{"formula": "AgIrS2", "sg": "R-3m", "xc": "r2SCAN", "shear modulus [GPa]": 29, "Young's modulus [GPa]": 80}
{"formula": "Zn2GaPN4", "sg": "I-4", "xc": "r2SCAN+rVV10", "shear modulus [GPa]": 110, "Young's modulus [GPa]": 279}